Task: estimate the r2SCAN meta-GGA result for Au2 Ta1 (I4/mmm, no. 139).
Answer: formation energy from the elements 0.04 eV/atom

Task: estimate the r2SCAN meta-GGA result for MgZnO2 (I41/amd).
Answer: formation energy from the elements -2.27 eV/atom

Task: estimate the r2SCANh result for Ag2 Mo1 O5 (P-1, no. 2).
Answer: formation energy from the elements -1.03 eV/atom

Q: What does r2SCAN+U give for Cr1 O24 Sr7 Ta4 V4 (P2/c, no. 13)?
A: The formation energy from the elements is -3.14 eV/atom.

Task: estimate the r2SCAN meta-GGA result for Cu1 Hf1 Lu1 S4 (P4$_{1}$22, no. 91).
Answer: formation energy from the elements -1.68 eV/atom

Task: estimate the r2SCAN meta-GGA result for CuIr2O6 (Cmmm).
Answer: formation energy from the elements -0.81 eV/atom

Q: What does r2SCAN meta-GGA give for Li2Al2VO5 (P-1)?
A: The formation energy from the elements is -2.78 eV/atom.

Task: estimate the r2SCAN+rVV10 result for thallium(I) sulfide (Tl$_{2}$S) (Cmce, no. 64).
Answer: formation energy from the elements -0.41 eV/atom
Measurements on Tl2S (R-3) find a formation enthalpy of -22.7 kcal/mol (298 K).

Task: estimate the r2SCAN meta-GGA result for As2 Mo5 Si1 (I4/mcm, no. 140).
Answer: formation energy from the elements -0.16 eV/atom

Task: estimate the r2SCAN+rVV10 result for Bi1 I3 Mg1 Te1 (P3m1, no. 156).
Answer: formation energy from the elements -0.81 eV/atom

Q: What does r2SCAN+rVV10 give for BiSnI5 (C2/m)?
A: The formation energy from the elements is -0.51 eV/atom.

Q: What does r2SCAN meta-GGA give for Ta3SbSe6 (P6322)?
A: The formation energy from the elements is -0.74 eV/atom.

Q: What does r2SCAN meta-GGA give for Fe4 Sb2 V9 W3 (Imm2, no. 44)?
A: The formation energy from the elements is -0.06 eV/atom.

Q: What does r2SCAN meta-GGA give for Cd1 Cs1 P1 (Cmcm, no. 63)?
A: The formation energy from the elements is -0.36 eV/atom.

Task: estimate the DFT (PBEsol) result for Cu1 K1 O9 Si4 (C2/m, no. 12).
Answer: formation energy from the elements -2.49 eV/atom

Q: What does r2SCAN meta-GGA give for S3 Se3 Zr2 (P2$_{1}$/m, no. 11)?
A: The formation energy from the elements is -1.32 eV/atom.

Q: What does r2SCAN+rVV10 give for Ga3 Ge1 (Fm-3m, no. 225)?
A: The formation energy from the elements is 0.25 eV/atom.

Q: What does r2SCAN+rVV10 give for Ba5Bi3 (P63/mcm)?
A: The formation energy from the elements is -1.16 eV/atom.

Task: estimate the r2SCAN+rVV10 result for indium vanadate (InVO$_{4}$) (P-1, no. 2).
Answer: formation energy from the elements -2.29 eV/atom

Task: estimate the r2SCAN meta-GGA result for Au1 Ru1 Ta2 (Pmma, no. 51).
Answer: formation energy from the elements -0.17 eV/atom

Q: What does r2SCAN meta-GGA give for Cu2 Ge1 Ra1 S2 Se2 (P3$_{1}$21, no. 152)?
A: The formation energy from the elements is -0.86 eV/atom.

Q: What does r2SCAN meta-GGA give for Fe3Te4 (C2/m)?
A: The formation energy from the elements is -0.07 eV/atom.

Q: What does r2SCAN meta-GGA give for Mg5 O36 Pt1 V12 (P-1, no. 2)?
A: The formation energy from the elements is -2.55 eV/atom.

Task: estimate the HSEsol result for B2 Mg1 Se4 (I-4, no. 82).
Answer: formation energy from the elements -0.52 eV/atom